DFT results

1. TlCu$_{2}$ZrCl$_{8}$ (space group P-1, no. 2): DFT-HSE06 calculated band gap 0.96 eV
2. Mg$_{8}$Pt$_{2}$Cu (space group Immm, no. 71): DFT-r2SCAN interband ε2 (3 eV) 9.3, interband ε2 (5 eV) 2.7